First-principles data

At the r²SCAN level, F segregated at the Σ9 (221)[11̄0] symmetric tilt grain boundary in fcc Ir (substituting for Ir 1.6 Å from the boundary plane, one solute atom per 0.89 nm²) (remark: this method missed its lab check) shows a segregation energy from substitutional solution in bulk iridium (negative when the solute is bound) of -1.08 eV.